At the DFT (PBEsol) level, the (010) surface of TiRuSi (Pnma) (3.9 Å film) shows a DOS within ~0.2 eV of EF of 0.699 states/eV per atom. According to DFT (r2SCAN), Bi on the Te site (Bi_Te) (site 1 of 3) in trigonal ordered MoVS2.5Te1.5 (P3m1) (1 out of 9) (remark: doubtful: it includes the strain energy of another functional's geometry) has an energy of substitution of 1.07 eV. According to hybrid DFT (HSE06), Ag on the Na site (Ag_Na) in orthorhombic KNa2BO3 (Pmmn) (1 out of 8) has a calculated largest energy gap near the Fermi level of 3.950 eV and a calculated gap between the highest occupied and lowest unoccupied levels of 3.950 eV. According to DFT-LDA, a (101) thin film of Sr2Sb2Te (slab thickness of about 12 Å, indexed in the ordered cell, Sb atoms nearest the surface replaced with As) has a work function of 2.39 eV. According to DFT (PBEsol), the (11-20) surface of RbTlZn2Sb2 (P-3m1) (6.8 Å film) has an E_vac − E_VBM of 3.68 eV. At the DFT-LDA level, Y substituting for Sc (next to 2 Hf and 10 Sc) in Sc7Hf2 (P-31m) (14.3% Y) shows a DOS within ~0.4 eV of EF of 1.621 states/eV per atom. According to r2SCAN+rVV10, the (110) surface of ZrNiBi (F-43m) (8.8 Å film) has a surface energy per unit area of 1.11 J/m2. At the PBEsol+DMFT level, FeCo2S4 (I41/amd) shows a largest lasting magnetic moment of any d shell in the paramagnetic regime of 1.052 Bohr magnetons and a largest instantaneous d-shell magnetic moment of 2.075 Bohr magnetons. At the r2SCAN+rVV10 level, Zr7C3N4 (Cm) shows a DOS within ~0.4 eV of EF of 0.226 states/eV per atom. According to DFT (r2SCAN), tetragonal ordered BaRuAs0.25P0.75 (I4mm) has a formation energy per atom of -0.93 eV per atom. According to PET-MAD-S 1.6 (machine-learned potential), a (11-20) slab of trigonal RaAs2O6 (P-31m) (9.9-Å-thick slab) has a surface energy per unit area of 0.72 J/m2. At the hybrid DFT (HSE06) level, the (100) surface of Ag2In3 (P4/mbm) (11.2 Å film) (remark: doubtful) shows a work function of 4.09 eV. At the DFT (r2SCAN) level, Zn substituting for Ni in Hf3NiSi3 (C2/m) (1 in 6) shows an energy of substitution of 1.46 eV. At the hybrid DFT (HSE06) level, Cu4SnSiS6 (Cm) shows an electron effective mass m* of 0.24 m_0. According to DFT (PBEsol), Se on the O site (Se_O) (site 4 of 4) in orthorhombic Ba3Sr4O7 (Immm) (1 out of 14) has an energy of substitution of 2.55 eV. According to DFT (PBEsol), Ru on the Hf site (Ru_Hf) in tetragonal strontium hafnate (I4/mcm) (1 out of 6) has an energy of substitution of 7.91 eV.